First-principles data

Formula, Symmetry, Case, Functional, Remark, Result
intermetallic PdNiSn4, P4/mmm, at 2 GPa, r²SCAN, without LO-TO splitting, highest Γ-point phonon frequency 180 cm-1
Cu3NbS3Se, R3m, -, GGA-PBEsol, -, ΔH_f -0.60 eV atom⁻¹
Al4N2PAs, Pmm2, -, PET-MAD-S 1.6 (machine-learned potential), -, volume per atom 15.2 Å³/atom
ZnCdMg2Se3S, Amm2, -, GGA-PBEsol, -, bulk modulus B_0 55 GPa